Computed values

Calculations on FeScGaAlN4 (space group P3m1) with r²SCAN yield an energy relative to the most stable decomposition products of 86 meV per atom and a density of states at the Fermi level of 0.08 per eV per atom.
Calculations on Cu2OsTaO6 (space group R-3) with r²SCAN+U yield an energy relative to the most stable decomposition products of 73 meV per atom and a density of states at the Fermi level of 0.06 per eV per atom.
With r²SCAN, we obtain for Ta3Ni2Ga (space group C2/m) an energy relative to the most stable decomposition products of 0 meV per atom and a density of states at the Fermi level of 0.69 per eV per atom.
With r²SCAN+rVV10, we obtain for AgGaSn2Bi4 (space group Cm) an energy relative to the most stable decomposition products of 21 meV per atom and a density of states at the Fermi level of 0.14 per eV per atom.
With r²SCAN+rVV10, we obtain for V2SiSe5 (space group P-1) an energy relative to the most stable decomposition products of 57 meV per atom, an E_coh per atom of 4.29 eV atom⁻¹ and a density of states at the Fermi level of 0.07 per eV per atom.
With r²SCAN+U, we obtain for TiTcO4 (space group I41md) an energy relative to the most stable decomposition products of 8 meV per atom.
Calculations on FeNi2Au (space group Cmcm) with r²SCAN yield an energy relative to the most stable decomposition products of 20 meV per atom and a density of states at the Fermi level of 0.53 per eV per atom.
With r²SCAN+U, we obtain for NiUO4 (space group I41md) an energy relative to the most stable decomposition products of 27 meV per atom.